DFT results

Q: What does optB88-vdW//r²SCAN+rVV10 give for a full inhibitor layer of tris(dimethylamino)(methyl)silane (bound by SiMe(NMe2)3 + H* → SiC5H15N2* + C2H7N) on amorphous HfO2 surface with an OH density of 6.7 nm⁻² (grafting density 1.7 molecules/nm², 1.19 nm² simulation cell) (remark: r2SCAN+rVV10 missed its lab check on layers' densities and losses; one patch of a glass that a learned potential made; this layer may not form)?
A: The mean ΔE_rxn per molecule is -1.53 eV and the reaction energy for re-adsorption of the most weakly bound molecule is -1.59 eV.

Q: What does r²SCAN+rVV10 give for a full inhibitor layer of trichloro(propyl)silane (bound by Si(nPr)Cl3 + H* → SiC3H7Cl2* + HCl) on amorphous Al2O3 surface with an OH density of 7.2 nm⁻² (grafting density 2.7 molecules/nm², 1.11 nm² simulation cell) (remark: this method missed its lab check on layers' densities and losses; one patch of a glass that a learned potential made; the slab has a lower form)?
A: The mean ΔE_rxn per molecule is -0.95 eV and the reaction energy for re-adsorption of the most weakly bound molecule is -0.83 eV.

Task: estimate the r²SCAN+rVV10 result for a full inhibitor layer of (dimethylamino)trimethylsilane (bound by SiMe3(NMe2) + H* → SiC3H9* + C2H7N) on α-cristobalite SiO2(101) surface with a single-silanol density of 4.9 nm⁻² (grafting density 2.5 molecules/nm², 1.63 nm² simulation cell) (remark: this method missed its lab check on layers' densities and losses).
Answer: mean ΔE_rxn per molecule -0.99 eV and reaction energy for re-adsorption of the most weakly bound molecule -0.97 eV

Q: What does r²SCAN+rVV10 give for a full inhibitor layer of (dimethylamino)trimethylsilane (bound by SiMe3(NMe2) + H* → SiC3H9* + C2H7N) on OH/H-terminated Si(100)-(2×1) (one of each per dimer, all OH on the same side of the dimer row) (grafting density 3.4 molecules/nm², 1.18 nm² simulation cell) (remark: this method missed its lab check on layers' densities and losses)?
A: The mean ΔE_rxn per molecule is -0.89 eV and the reaction energy for re-adsorption of the most weakly bound molecule is -0.94 eV.

Q: What does rev-vdW-DF2//r²SCAN+rVV10 give for a full inhibitor layer of butylamine (bound by BuNH2 → C4H10N* + ½ H2) on bare Cu(111) (1.48 nm² cell, 6.1 molecules per nm²) (remark: r2SCAN+rVV10 missed its lab check on layers' densities and losses; the full layer is unfavourable at 200 °C and 100 Pa)?
A: The mean ΔE_rxn per molecule is -0.13 eV and the reaction energy for re-adsorption of the most weakly bound molecule is -0.32 eV.

Q: What does optB88-vdW//r²SCAN+rVV10 give for a full inhibitor layer of hexafluoroacetylacetone (enol) (bound by Hhfac → C5HO2F6* + ½ H2) on bare Mo(110) (1.54 nm² cell, 2.6 molecules per nm²) (remark: r2SCAN+rVV10 missed its lab check on layers' densities and losses)?
A: The mean ΔE_rxn per molecule is -3.53 eV and the reaction energy for re-adsorption of the most weakly bound molecule is -2.81 eV.

Q: What does rev-vdW-DF2//r²SCAN+rVV10 give for a full inhibitor layer of thiophene (bound by thiophene → C4H4S*) on bare W(110) slab (grafting density 2.7 molecules/nm², 1.48 nm² simulation cell) (remark: r2SCAN+rVV10 missed its lab check on layers' densities and losses)?
A: The mean ΔE_rxn per molecule is -3.84 eV and the reaction energy for re-adsorption of the most weakly bound molecule is -3.08 eV.

Task: estimate the r²SCAN+rVV10 result for a full inhibitor layer of pyridine (bound by pyridine + H* → C5H6N*) on amorphous WO3, OH coverage 4.1 nm⁻² (native WOx model) (grafting density 1.4 molecules/nm², 1.46 nm² simulation cell) (remark: this method missed its lab check on layers' densities and losses; one more molecule would fit; one patch of a glass that a learned potential made; this layer may not form).
Answer: mean ΔE_rxn per molecule -1.22 eV and reaction energy for re-adsorption of the most weakly bound molecule -1.07 eV

Q: What does rev-vdW-DF2//r²SCAN+rVV10 give for a full inhibitor layer of (dimethylamino)trimethylsilane (bound by SiMe3(NMe2) + H* → SiC3H9* + C2H7N) on amorphous InGaZnO4 surface with an OH density of 6.9 nm⁻² (grafting density 3.4 molecules/nm², 1.16 nm² simulation cell) (remark: r2SCAN+rVV10 missed its lab check on layers' densities and losses; one patch of a glass that a learned potential made; the slab has a lower form)?
A: The mean ΔE_rxn per molecule is -0.76 eV and the reaction energy for re-adsorption of the most weakly bound molecule is -0.38 eV.

Q: What does HSE06-D3(BJ)//r²SCAN+rVV10 give for a full inhibitor layer of CF3C2H4SH (bound by CF3C2H4SH + NH2* → C3H4SF3* + NH3) on amorphous Si3N4 with 4.3 NH2 and 4.3 NH per nm² (1.16 nm² cell, 3.4 molecules per nm²) (remark: r2SCAN+rVV10 missed its lab check on layers' densities and losses; one patch of a glass that a learned potential made; the slab has a lower form; this layer may not form)?
A: The mean ΔE_rxn per molecule is -0.38 eV and the reaction energy for re-adsorption of the most weakly bound molecule is -0.26 eV.

Task: estimate the rev-vdW-DF2//r²SCAN+rVV10 result for a full inhibitor layer of butylphosphonic acid (bound by BuPO3H2 + OH* → PC4H10O3* + H2O) on amorphous Ta2O5 surface with an OH density of 4.7 nm⁻² (grafting density 4.7 molecules/nm², 1.27 nm² simulation cell) (remark: r2SCAN+rVV10 missed its lab check on layers' densities and losses; one patch of a glass that a learned potential made; sensitive to the site; the slab has a lower form).
Answer: mean ΔE_rxn per molecule -1.07 eV and reaction energy for re-adsorption of the most weakly bound molecule -0.81 eV

Task: estimate the optB88-vdW//r²SCAN+rVV10 result for a full inhibitor layer of ethanol (bound by EtOH + OH* → C2H5O* + H2O) on m-ZrO2(-111) hydroxylated with 4.5 bridging OH nm⁻² (grafting density 4.5 molecules/nm², 1.33 nm² simulation cell) (remark: r2SCAN+rVV10 missed its lab check on layers' densities and losses).
Answer: mean ΔE_rxn per molecule -0.25 eV and reaction energy for re-adsorption of the most weakly bound molecule -0.21 eV